Calculated properties

When tetragonal zircon BiVO$_4$ (I4$_1$/amd) is calculated with MACE-MPA-0 (machine-learned potential), the ΔE relative to I41/a is -21.12 meV atom⁻¹.